DFT results

With PBEsol, we obtain for Ga1 Na1 P1 in C2/m a formation energy of -0.39 eV per atom.
Calculations on Al8 Fe5 in I4̄3m with r2SCAN yield a formation energy of -0.21 eV per atom.
Calculations on zinc orthotitanate (Zn₂TiO₄) in P4₃22 with r²SCANh yield a formation energy of -2.40 eV per atom. As measured, it has a formation enthalpy of -1649.8 kJ/mol, or -2.4427 eV/atom (tetragonal, 298 K).
With r2SCAN, we obtain for Ca3 Ge4 Ni4 in Immm a formation energy of -0.47 eV per atom.
Calculations on Bi16 Ge16 Pd1 Te47 in P1 with r²SCAN+rVV10 yield a formation energy of -0.17 eV per atom.
Calculations on Cu5S4 in P3m1 with r²SCAN+rVV10 yield a formation energy of -0.23 eV per atom.
With r2SCAN, we obtain for MnGaSi in I4mm a formation energy of -0.07 eV per atom.
Calculations on Nb1 O72 Ta15 Zn32 in P3 with r2SCAN yield a formation energy of -2.29 eV per atom.
Calculations on Nb1 Ru2 Tb1 in P4/mmm with r2SCAN yield a formation energy of -0.38 eV per atom.
Calculations on La1 S1 Se1 in P2₁/c with r2SCAN yield a formation energy of -2.10 eV per atom.
With r2SCAN, we obtain for La1 O2 Y1 in R3̄m a formation energy of -3.07 eV per atom.
With r²SCAN+rVV10, we obtain for O1 Pr1 Sb1 Zn1 in P4/nmm a formation energy of -1.86 eV per atom.